First-principles data

r2SCAN gives Mg substituting for Hf complexed with an O vacancy defect (MgHf–VO) in monoclinic hafnia (charge 0, on the O site with 3 Hf at 2.04 to 2.14 Å) (remark: such values missed their lab check, which had only other elements; the frozen core may make Hf's shifts 10 to 20% too large) an initial-state shift in Hf 4f core-electron binding energy (ΔCEBE) from its perfect-crystal value, for a single atom 2.8 Å from the defect center of 0.01 eV, an initial-state shift in Hf 4f core-electron binding energy (ΔCEBE) from its perfect-crystal value, for a single atom 3.3 Å from the defect center of 0.23 eV, an initial-state shift in Hf 4f core-electron binding energy (ΔCEBE) from its perfect-crystal value, for a single atom 3.7 Å from the defect center of 0.03 eV, an initial-state shift in Hf 4f core-electron binding energy (ΔCEBE) from its perfect-crystal value, for a single atom 4.3 Å from the defect center of -0.20 eV and an initial-state shift in Hf 4f core-electron binding energy (ΔCEBE) from its perfect-crystal value, for a single atom 5.3 Å from the defect center of 0.32 eV.